aluminum nitride (AlN) (No. 136), (110) face, d_slab = 13.1 Å
functional: HSE12s
calculated E_g: 3.70 eV
experiment: bulk AlN (wurtzite, P63mc): band gap 6.2 eV (300 K, direct)

Sr2Si (Pnma), (110) surface, 6.4 Å film
functional: DFT (PBEsol)
calculated E_g: 0.00 eV